Computed values

Mg2Ir3Al9 (space group Cmcm) was studied in r2SCAN meta-GGA, where its Re εr at 633 nm wavelength equals 0.44 and its imaginary dielectric function ε2(633 nm) equals 16.

Within r2SCAN meta-GGA, LaRhPtP (space group P4/nmm) is found to have a Re εr at 633 nm wavelength of 7.0 and an imaginary dielectric function ε2(633 nm) of 12.

Within r2SCAN meta-GGA, Sc3HfP4 (space group Cmmm) is found to have a Re εr at 633 nm wavelength of 8.6 and an imaginary dielectric function ε2(633 nm) of 9.4.

NiTi2S4 (space group Cm) was studied in r2SCAN meta-GGA, where its Re εr at 633 nm wavelength equals 7.1 and its imaginary dielectric function ε2(633 nm) equals 13.

Nb3CS3 (space group P2_1/m) was studied in r2SCAN meta-GGA, where its Re εr at 633 nm wavelength equals 4.1 and its imaginary dielectric function ε2(633 nm) equals 21.

RuIr5 (space group Cmmm) was studied in r2SCAN meta-GGA, where its Re εr at 633 nm wavelength equals -23 and its imaginary dielectric function ε2(633 nm) equals 39.

Within r2SCAN meta-GGA, ScHf4Se8 (space group R-3m) is found to have a Re εr at 633 nm wavelength of 6.4 and an imaginary dielectric function ε2(633 nm) of 2.2.

Within r²SCAN+rVV10, antiperovskite Ba3SnO (space group Pm-3m) is found to have a Re εr at 633 nm wavelength of 7.0 and an imaginary dielectric function ε2(633 nm) of 12.

Sc3Ir4Zn (space group P4/mmm) was studied in r2SCAN meta-GGA, where its Re εr at 633 nm wavelength equals -6.1 and its imaginary dielectric function ε2(633 nm) equals 15.

Sc4SiSe3 (space group I4/mmm) was studied in r2SCAN meta-GGA, where its Re εr at 633 nm wavelength equals 4.8 and its imaginary dielectric function ε2(633 nm) equals 8.3.

Within r2SCAN meta-GGA, La2Pd3GaSn4 (space group P-4m2) is found to have a Re εr at 633 nm wavelength of -3.2 and an imaginary dielectric function ε2(633 nm) of 20.

Mg2MoGa3 (space group Cmcm) was studied in r2SCAN meta-GGA, where its Re εr at 633 nm wavelength equals 10 and its imaginary dielectric function ε2(633 nm) equals 18.

Within r2SCAN meta-GGA, Hf2ZrNi2 (space group P4/mbm) is found to have a Re εr at 633 nm wavelength of -6.5 and an imaginary dielectric function ε2(633 nm) of 20.

Within r2SCAN meta-GGA, Pd5Zn (space group C2/m) is found to have a Re εr at 633 nm wavelength of -13 and an imaginary dielectric function ε2(633 nm) of 18.

Hf10NbAlSb4 (space group I422) was studied in r2SCAN meta-GGA, where its Re εr at 633 nm wavelength equals 1.7 and its imaginary dielectric function ε2(633 nm) equals 21.

Within r2SCAN meta-GGA, Pr3Pt2 (space group R-3) is found to have a Re εr at 633 nm wavelength of -7.1 and an imaginary dielectric function ε2(633 nm) of 18.